Calculated properties

rev-vdW-DF2 gives MoF₂* → MoF* + F* on Mo(110) precovered with 6.2 O/nm² (1.12 nm² cell) (remark: the layer rearranges into a higher form than its reference, and a lower one may exist) a Mo-F distance in the transition state (breaking bond) of 2.64 Å, a magnitude of the transition state's imaginary frequency (rigid slab) of 157 cm-1, a net Bader charge on the adsorbate in the transition state of -0.29 e and a zero-point correction to the forward barrier of -0.02 eV.